First-principles data

crystal; space group; case; method; remark; result
IrFeMg2O6; R3; -; r²SCAN+U; may be too low, without LO-TO splitting; highest phonon frequency 708 cm-1
SnPtSe4; P2/m; valence-band holes; HSE06 + SOC; -; "Seebeck coefficient at 600 K (doping 1e+18 per cm³) 524 μV/K; Seebeck coefficient at 600 K (doping 1e+19 per cm³) 329 μV/K; Seebeck coefficient at 600 K (doping 1e+20 per cm³) 152 μV/K; Seebeck coefficient at 600 K (doping 1e+21 per cm³) 44 μV/K"
platinum(II,IV) oxide; Pm-3n; -; r²SCAN; In frozen waves, with the same functional and other k-points, the mode nearest to the one at 21i cm⁻¹ lies at 42, so that frequency is doubtful; "highest mode slope 5.4 cm-1/GPa; highest mode Gruneisen parameter 1.86; least Gruneisen parameter of modes from 50 cm-1 -8.6; bulk modulus 240 GPa"
NbYSrBaO6; P-1; electron carriers; HSE06 + SOC; -; "Seebeck coefficient at 300 K (doping 1e+18 per cm³) -612 μV/K; Seebeck coefficient at 300 K (doping 1e+19 per cm³) -415 μV/K; Seebeck coefficient at 300 K (doping 1e+20 per cm³) -227 μV/K; Seebeck coefficient at 300 K (doping 1e+21 per cm³) -81 μV/K"